{"formula": "zirconium titanium platinum silicide (ZrTiPt₂Si₂)", "sg": "P4̄m2", "xc": "LDA", "elastic constant C13 [GPa]": 144.7, "elastic constant C33 [GPa]": 252.6, "elastic constant C44 [GPa]": 87.22, "Poisson's ratio (Hill average)": 0.323, "longitudinal speed of sound in a polycrystal [km/s]": 5.439, "transverse speed of sound in a polycrystal [km/s]": 2.784}
{"formula": "barium magnesium selenide (BaMg₃Se₄)", "sg": "P6₃/mmc", "xc": "PBEsol", "elastic constant C13 [GPa]": 33.98, "elastic constant C33 [GPa]": 110.8, "elastic constant C44 [GPa]": 35.46, "Poisson's ratio (Hill average)": 0.257, "longitudinal speed of sound in a polycrystal [km/s]": 4.594, "transverse speed of sound in a polycrystal [km/s]": 2.627}
{"formula": "SnSi9", "sg": "I-4", "xc": "GFN1-xTB (tight binding)", "elastic constant C13 [GPa]": 65.11, "elastic constant C33 [GPa]": 128.8, "elastic constant C44 [GPa]": 53.99, "Poisson's ratio (Hill average)": 0.284, "Vickers hardness (empirical estimate) [GPa]": 6.560, "longitudinal speed of sound in a polycrystal [km/s]": 7.275}
{"formula": "mercury gallium selenide (HgGa₂Se₂)", "sg": "R3̄m", "xc": "PBEsol", "remark": "doubtful: it relaxed to a cell whose proportions differ from the given one's by over 8%", "elastic constant C13 [GPa]": 8.11, "elastic constant C33 [GPa]": 20.14, "elastic constant C44 [GPa]": 4.10, "Poisson's ratio (Hill average)": 0.277}
{"formula": "Y-Mg-Al compound Y₂MgAl", "sg": "P4/mmm", "xc": "PBEsol", "elastic constant C13 [GPa]": 46.33, "elastic constant C33 [GPa]": 70.17, "elastic constant C44 [GPa]": 58.85, "Drude plasma energy (mean over directions) [eV]": 2.908, "Drude plasma energy (in the basal plane) [eV]": 2.864, "Drude plasma energy (along c) [eV]": 2.995}
{"formula": "Rh2ZnAl", "sg": "P4/mmm", "xc": "HSE06", "elastic constant C13 [GPa]": 139.0, "elastic constant C33 [GPa]": 309.2, "elastic constant C44 [GPa]": 118.2, "Poisson's ratio (Hill average)": 0.276, "longitudinal speed of sound in a polycrystal [km/s]": 6.044, "transverse speed of sound in a polycrystal [km/s]": 3.361}
{"formula": "potassium lead tin arsenide (K₂PbSnAs₂)", "sg": "P3m1", "xc": "LDA", "elastic constant C13 [GPa]": 18.03, "elastic constant C33 [GPa]": 39.70, "elastic constant C44 [GPa]": 18.40, "Poisson's ratio (Hill average)": 0.243, "longitudinal speed of sound in a polycrystal [km/s]": 3.247, "transverse speed of sound in a polycrystal [km/s]": 1.892}
{"formula": "Ca3S2Te", "sg": "P-3m1", "xc": "PBEsol", "elastic constant C13 [GPa]": 34.79, "elastic constant C33 [GPa]": 89.98, "elastic constant C44 [GPa]": 42.96, "Poisson's ratio (Hill average)": 0.228, "longitudinal speed of sound in a polycrystal [km/s]": 5.392, "transverse speed of sound in a polycrystal [km/s]": 3.201}
{"formula": "CdNa₂SiSe₄", "sg": "I4̄2m", "xc": "PBEsol", "elastic constant C13 [GPa]": 15.17, "elastic constant C33 [GPa]": 85.93, "elastic constant C44 [GPa]": 9.63, "Poisson's ratio (Hill average)": 0.318, "longitudinal speed of sound in a polycrystal [km/s]": 3.220, "transverse speed of sound in a polycrystal [km/s]": 1.663}
{"formula": "Lu-Pd-Ag compound LuPd₂Ag", "sg": "P4/mmm", "xc": "PBEsol", "elastic constant C13 [GPa]": 117.8, "elastic constant C33 [GPa]": 197.8, "elastic constant C44 [GPa]": 65.71, "Poisson's ratio (Hill average)": 0.332, "longitudinal speed of sound in a polycrystal [km/s]": 4.149, "transverse speed of sound in a polycrystal [km/s]": 2.080}
{"formula": "Ti-Co-Rh compound Ti₃CoRh₂", "sg": "P4/mmm", "xc": "PBEsol", "elastic constant C13 [GPa]": 167.1, "elastic constant C33 [GPa]": 264.3, "elastic constant C44 [GPa]": 60.72, "largest spin moment on one atom [μB]": 0.640, "Poisson's ratio (Hill average)": 0.364, "longitudinal speed of sound in a polycrystal [km/s]": 5.841}
{"formula": "MgZnInSn", "sg": "P3m1", "xc": "PBEsol", "elastic constant C13 [GPa]": 32.13, "elastic constant C33 [GPa]": 65.60, "elastic constant C44 [GPa]": 12.92, "Drude plasma energy (mean over directions) [eV]": 6.622, "Drude plasma energy (in the basal plane) [eV]": 6.184, "Drude plasma energy (along c) [eV]": 7.421}
{"formula": "RbZnP", "sg": "P-6m2", "xc": "PBEsol", "elastic constant C13 [GPa]": 9.12, "elastic constant C33 [GPa]": 58.70, "elastic constant C44 [GPa]": 16.07, "Poisson's ratio (Hill average)": 0.224, "longitudinal speed of sound in a polycrystal [km/s]": 4.381, "transverse speed of sound in a polycrystal [km/s]": 2.615}
{"formula": "Ca2Rh3Co", "sg": "R-3m", "xc": "PBEsol", "elastic constant C13 [GPa]": 87.69, "elastic constant C33 [GPa]": 210.0, "elastic constant C44 [GPa]": 38.70, "largest spin moment on one atom [μB]": 1.359, "Poisson's ratio (Hill average)": 0.328, "longitudinal speed of sound in a polycrystal [km/s]": 5.139}
{"formula": "D022 Pt₃Ta", "sg": "I4/mmm", "xc": "HSE06", "elastic constant C13 [GPa]": 231.2, "elastic constant C33 [GPa]": 421.3, "elastic constant C44 [GPa]": 156.5, "Poisson's ratio (Hill average)": 0.313, "longitudinal speed of sound in a polycrystal [km/s]": 4.730, "transverse speed of sound in a polycrystal [km/s]": 2.467}
{"formula": "Rh3CuNi4", "sg": "P4/mmm", "xc": "PBEsol", "elastic constant C13 [GPa]": 203.8, "elastic constant C33 [GPa]": 285.4, "elastic constant C44 [GPa]": 159.3, "largest spin moment on one atom [μB]": 0.144, "Poisson's ratio (Hill average)": 0.307, "longitudinal speed of sound in a polycrystal [km/s]": 5.964}
{"formula": "indium aluminum phosphide (In₄AlP₅)", "sg": "R3m", "xc": "PBEsol", "elastic constant C13 [GPa]": 39.88, "elastic constant C33 [GPa]": 132.6, "elastic constant C44 [GPa]": 30.00, "Poisson's ratio (Hill average)": 0.290, "Vickers hardness (empirical estimate) [GPa]": 5.173, "longitudinal speed of sound in a polycrystal [km/s]": 5.148}
{"formula": "Nb-Rh-Pt compound NbRh₂Pt", "sg": "P4/mmm", "xc": "PBEsol", "elastic constant C13 [GPa]": 208.5, "elastic constant C33 [GPa]": 438.8, "elastic constant C44 [GPa]": 184.8, "Drude plasma energy (mean over directions) [eV]": 4.857, "Drude plasma energy (in the basal plane) [eV]": 4.966, "Drude plasma energy (along c) [eV]": 4.632}
{"formula": "Cd3HgZn3S7", "sg": "R3m", "xc": "PBEsol", "elastic constant C13 [GPa]": 46.96, "elastic constant C33 [GPa]": 120.8, "elastic constant C44 [GPa]": 18.84, "Poisson's ratio (Hill average)": 0.351, "longitudinal speed of sound in a polycrystal [km/s]": 4.331, "transverse speed of sound in a polycrystal [km/s]": 2.074}
{"formula": "rubidium potassium zinc phosphide (RbKZn₂P₂)", "sg": "P3̄m1", "xc": "PBEsol", "elastic constant C13 [GPa]": 10.46, "elastic constant C33 [GPa]": 53.96, "elastic constant C44 [GPa]": 17.40, "Poisson's ratio (Hill average)": 0.215, "longitudinal speed of sound in a polycrystal [km/s]": 4.674, "transverse speed of sound in a polycrystal [km/s]": 2.815}
{"formula": "barium titanium phosphide (BaTiP₂)", "sg": "R3̄m", "xc": "PBEsol", "elastic constant C13 [GPa]": 59.67, "elastic constant C33 [GPa]": 151.5, "elastic constant C44 [GPa]": 60.13, "Poisson's ratio (Hill average)": 0.276, "longitudinal speed of sound in a polycrystal [km/s]": 5.245, "transverse speed of sound in a polycrystal [km/s]": 2.915}
{"formula": "Sr-Mg-Ag compound SrMgAg₂", "sg": "R3̄m", "xc": "PBEsol", "elastic constant C13 [GPa]": 20.00, "elastic constant C33 [GPa]": 44.39, "elastic constant C44 [GPa]": 16.25, "Drude plasma energy (mean over directions) [eV]": 5.780, "Drude plasma energy (in the basal plane) [eV]": 6.470, "Drude plasma energy (along c) [eV]": 4.061}
{"formula": "Ca₃Se₂Te", "sg": "P3̄m1", "xc": "HSE06", "elastic constant C13 [GPa]": 29.87, "elastic constant C33 [GPa]": 80.37, "elastic constant C44 [GPa]": 36.77, "Poisson's ratio (Hill average)": 0.227, "longitudinal speed of sound in a polycrystal [km/s]": 4.715, "transverse speed of sound in a polycrystal [km/s]": 2.801}
{"formula": "Ir-Cu-Ni compound Ir₂CuNi", "sg": "I4̄m2", "xc": "PBEsol", "elastic constant C13 [GPa]": 237.1, "elastic constant C33 [GPa]": 442.0, "elastic constant C44 [GPa]": 157.8, "Poisson's ratio (Hill average)": 0.323, "longitudinal speed of sound in a polycrystal [km/s]": 5.175, "transverse speed of sound in a polycrystal [km/s]": 2.649}